First-principles data

At the DFT-PBEsol level, a lone Mo adatom on the Pd-alloyed Al(111) surface, with Pd in 25% of top-layer sites (remark: the same calculation in r2SCAN+rVV10 missed its lab check on metal adatoms; the adatom is partly embedded, or the surface buckles under it; functionals disagree on its spin; the added element's arrangement is assumed) shows an adatom adsorption energy E$_{ads}$ (gas-phase atom as zero, negative if bound) of -4.589 eV.